{"formula": "Y2ZrO5", "sg": "C2/c", "xc": "r2SCAN, of the electrons alone, at long wavelengths", "optical anisotropy Δn": 0.077, "refraction index": 2.042}
{"formula": "KBaGdMo₃O₁₂", "sg": "C2, #5", "xc": "HSE06, on the structure from r2SCAN+U, of the electrons alone, at long wavelengths", "optical anisotropy Δn": 0.030, "refraction index": 1.844}
{"formula": "zinc-blende GaP", "sg": "F-43m", "xc": "HSEsol, of the electrons alone, at long wavelengths", "optical anisotropy Δn": 0.000, "refraction index": 2.998, "expt.": "refractive index = 3.37 (sphalerite)"}
{"formula": "MgTe₂O₅", "sg": "Pbcn, #60", "xc": "r2SCAN, of the electrons alone, at long wavelengths", "optical anisotropy Δn": 0.131, "refraction index": 2.037}
{"formula": "LiCrP₂O₇", "sg": "C2, #5", "xc": "HSE06, on the structure from r2SCAN+U, of the electrons alone, at long wavelengths", "optical anisotropy Δn": 0.019, "refraction index": 1.750}
{"formula": "Ag2MgGeO4", "sg": "Pc", "xc": "r2SCAN, of the electrons alone, at long wavelengths", "optical anisotropy Δn": 0.029, "refraction index": 2.016}
{"formula": "BaNb₆O₁₆", "sg": "Amm2, #38", "xc": "r2SCANh, of the electrons alone, at long wavelengths", "optical anisotropy Δn": 0.338, "refraction index": 2.318}
{"formula": "ScP3O9", "sg": "Cc", "xc": "r2SCAN, of the electrons alone, at long wavelengths", "optical anisotropy Δn": 0.019, "refraction index": 1.622}